{"compound": "the reaction IrCp(CO)2* + O* → Ir(cyclo[CCHCHCHCH])(CO)2* + OH* on Ir(100)", "method": "RPBE//rev-vdW-DF2", "remark": "an adsorbate's ring lies on the surface, and has nearly left its metal", "ETS − EIS, with the reactants adsorbed separately as the initial state [eV]": 1.54}